Calculated properties

| crystal | functional | remark | E_form using CH4 gas and H2 gas as references [eV] |
|---|---|---|---|
| c-CCCH2CH2CCCHCH/Ir(100) | r2SCAN+rVV10//rev-vdW-DF2 | the same calculation in rev-vdW-DF2 missed its lab check | 7.61 |